[rVV10] C6H15N3O7 (P2_1), P = 1 GPa: longest O bond length in the first coordination shell = 1.383 angstrom, ΔV/V_0 = -4.420 %